Computed values

Formula, Space group, Case, Functional, Remark, Substitution energy [eV]
monoclinic ordered Sn₀.₂₅Si₀.₇₅O₂, C2, "Ge replacing Si (GeSi) (site 2 of 2), sublattice concentration 1/6", PBEsol, -, 3.7
monoclinic GeSi₅, C2/m, "Ga replacing Ge (GaGe), sublattice concentration 1/6", PET-MAD-S 1.6 (machine-learned potential), -, 0.2
1T-HfS₂, -, "I replacing S (IS), +1.6% biaxial strain in the (0001) plane, 1/18 doping", PBE+D3(BJ), -, 0.8
trigonal ordered Sn₀.₂Si₀.₈C, P3m1, "Ge replacing Sn (GeSn), sublattice concentration 1/4", r2SCAN, -, -1.9
tetragonal ThSiS, I4/mmm, "Cl replacing S (ClS), sublattice concentration 1/10", SevenNet-l3i5 (machine-learned potential), -, 0.3
rhombohedral HgCdSTe, R3m, "Se replacing Te (SeTe), sublattice concentration 1/7", PET-OMat-S (machine-learned potential), -, -0.4
cassiterite (SnO₂), -, "F replacing O (FO), +2% biaxial strain in the (001) plane, 1/16 doping", PBEsol, -, -0.2
rhombohedral SnPbPCl, R3m, "Se replacing P (SeP), sublattice concentration 1/7", r2SCAN+rVV10, doubtful: it includes the strain energy of another functional's geometry, -0.4
Ge, P-3m1, "In substituting for Ge, under -2% of biaxial strain in the (0001) plane, 1 in 36", PBEsol, doubtful: it includes the strain energy of another functional's geometry, 0.6
rhombohedral HgK₄P₂, R3̄m, "Sr replacing K (SrK) (10-fold site), sublattice concentration 1/16", PBE+D3, doubtful, -0.4
orthorhombic Mo₅B₂Si, Fmmm, "Zn replacing Si (ZnSi), sublattice concentration 1/4", r2SCAN, doubtful: it includes the strain energy of another functional's geometry, 1.5
trigonal NiCrSe₂, P3̄m1, "Bi replacing Se (BiSe), sublattice concentration 1/18", r2SCAN, doubtful: it includes the strain energy of another functional's geometry, 2.4